First-principles data

Crystal  Case  Theory  Largest Cl-Sn-N angle [degrees]
gaseous SnCl4(NMe3)  name: tetrachloro(trimethylamine)tin  ωB97X-D3(BJ)  180
gaseous SnCl4(NCMe)  name: (acetonitrile)tetrachlorotin  ωB97X-D3(BJ)  180
gaseous SnCl3(NC4H8)  name: trichloro(pyrrolidino)tin  ωB97X-D3(BJ)  113
gaseous SnCl3(NiPr2)  name: trichloro(diisopropylamido)tin  ωB97X-D3(BJ)  116